DFT results

MgZn2O3 (Cc) by DFT-HSE06 → formation energy -1.94 eV/atom
In2AlN3 (Imm2) by r2SCAN+rVV10 → formation energy -0.61 eV/atom
Ba10RuO11 (Immm, #71) by DFT-r2SCAN → formation energy -2.60 eV/atom
MnV3O7 (Pnma, #62) by r2SCAN+U → formation energy -2.40 eV/atom
AuTaV2O8 (C2/m, #12) by r2SCAN+U → formation energy -2.26 eV/atom
BeGaAlGeN4 (I-4, #82) by HSEsol → formation energy -0.93 eV/atom
Th2Ir2Pt4Ga (C2/m, #12) by DFT-r2SCAN → formation energy -0.98 eV/atom
InAl3Sb4 (Pmn21, #31) by DFT-r2SCAN → formation energy -0.26 eV/atom
Sc2VO5 (Cmc21, #36) by r2SCAN+rVV10 → formation energy -3.40 eV/atom
CaNdAlO4 (Cmmm, #65) by DFT-r2SCAN → formation energy -3.45 eV/atom
CsRh4Ge3 (P4/mmm) by r2SCAN+rVV10 → formation energy -0.44 eV/atom
MnSb2SiO6 (P-1, #2) by r2SCAN+U → formation energy -2.06 eV/atom
Co3Rh (C2/m, #12) by DFT-r2SCAN → formation energy 0.02 eV/atom
In2SbAs (P212121, #19) by r2SCAN+rVV10 → formation energy -0.19 eV/atom
GdAg8Cd2AuGe4Te8Se8 (C2, #5) by r2SCAN+rVV10 → formation energy -0.28 eV/atom
anti-CdCl2-type Cs2O by r2SCAN+rVV10 → formation energy -1.20 eV/atom [lab value: formation enthalpy -346 kJ/mol (anti-CdCl2 type)]